First-principles data

[r2SCAN] Sr3La4Cu7O21 (strontium lanthanum copper oxide) in R3, neutral O vacancy (V(O)), O-rich conditions: defect formation enthalpy ΔHf = 0.16 eV
[r2SCAN] BaHfSi3O9 in P-6c2, neutral Si vacancy (V(Si)), Si-rich conditions: defect formation enthalpy ΔHf = 13.39 eV
[r2SCAN+rVV10] SnTaS2 in P63/mmc, neutral S vacancy, S-rich: defect formation enthalpy ΔHf = 3.70 eV
[r2SCAN] Ac8(AsO3)7(AsO4) in P1, neutral O vacancy (V(O)), O-rich conditions: defect formation enthalpy ΔHf = 2.24 eV